First-principles data

Task: estimate the r2SCAN+rVV10 result for a zero-bias MIM junction of FE Hf0.5Zr0.5O2(001) (Pca2_1) with W(110) on both sides (8 cation planes thick, ordered alloy, bcc W strained to fit the film, single domain, polarization counted from cubic fluorite, with Sn in place of all the outermost cations at its top interface, polarized toward the top interface, at the interface that the polarization points toward) (remark: not checked against measurements; an interface reacted; the film reconstructed here).
Answer: number of contacts from film O to electrode W, normalized by interface area 21.5 per nm², shortest O(film)–W(electrode) distance 2.01 angstrom, mean interfacial bond length between film O and electrode W 2.10 angstrom, number of contacts from film Sn to electrode W, normalized by interface area 17.7 per nm², shortest Sn(film)–W(electrode) distance 2.81 angstrom and mean interfacial bond length between film Sn and electrode W 3.15 angstrom

Task: estimate the B3LYP-D4/C-PCM with no outer waters result for [Zn(C2H8N2)3]²⁺ dissolved in water (octahedral, singlet, ligand bound by 6 amine N; ligand, in any protonation state: ethylenediamine).
Answer: bond length d(Zn–N) to the amine donor 2.212 angstrom

Task: estimate the HSE result for oxygen interstitial (O_i) in a-In-Ga-Zn-O with In:Ga:Zn = 10:1:1 (site hosting a peroxo group at defect charge 0, each O bound to two In (2.17, 2.21 Å for one and 2.16, 2.24 Å for the other), Fermi level at the bottom of the conduction band, with respect to 1/2 O2) (remark: a learned potential made the glass; not checked against measurements, and a related check on crystals missed; one site in one model).
Answer: E^f (q = -2) 0.03 eV

Q: What does RPBE//rev-vdW-DF2 give for the fragmentation of adsorbed Si3H8 into adsorbed SiH3SiHSiH3 and one hydrogen adatom on the Si-terminated (111) face of C54 TiSi2 precovered with iodine at an areal density of 5.9 atoms/nm² (A = 1.36 nm²) (remark: it may split as it lands; the layer has a lower arrangement that the search missed; the reactant is unbound in this method, so this means little)?
A: The transition-state energy relative to the adsorbed reactant is 1.78 eV.

Q: What does r2SCAN with HSE06 band edges give for Ru on Zn's site in MgZnO2 [Pmc21] (an ordered alloy, with the pure elements as reservoirs) (remark: not checked against measurements)?
A: The defect formation energy with EF halfway between the VBM and CBM is 3.50 eV and the favoured charge state with the Fermi energy at the middle of the band gap is 2 e.

Task: estimate the LAK on r2SCAN geometries result for an In atom (bonded to 5 O; 3.69 Å from the defect) at interstitial H (charge -1; as a hydroxyl; nearest metals In at 2.5 Å, In at 2.6 Å, In at 2.8 Å, In at 2.9 Å and In at 3.3 Å) in amorphous In-Zn oxide (In:Zn = 1:2) (remark: such values missed their lab check, which had only other elements; a learned potential made the glass; metals trap two of the electrons, and in HSE06 such forms are almost never as stable as charge +1; includes a lasting rearrangement of the glass).
Answer: C_Q (e²qQ/h) of ¹¹⁵In -163 MHz

Task: estimate the binary-encounter-Bethe (BEB) theory on G0W0 levels//ωB97X-D3(BJ) result for gaseous NiCl2(cod) (name: dichloro(1,5-cyclooctadiene)nickel) (remark: not checked against measurements).
Answer: total electron-impact ionization cross section at 70 eV 29.8 Å², total electron-impact ionization cross section at 100 eV 29.3 Å², total electron-impact ionization cross section at 200 eV 23.8 Å², total electron-impact ionization cross section at 500 eV 14.4 Å² and total electron-impact ionization cross section at 1000 eV 8.85 Å²

Q: What does harmonic transition-state theory on r2SCAN+rVV10//rev-vdW-DF2 give for Si3H8* + I* → SiH3SiH2SiH2* + HI* on Mo/Si-terminated tetragonal MoSi2(110) (remark: the same calculation in rev-vdW-DF2 missed its lab check on barriers; a bond is so stretched that an adsorbate may be little more than its pieces)?
A: The lg(k_rev/s⁻¹) at 300 °C, site-normalised, unit coverages is 10.9.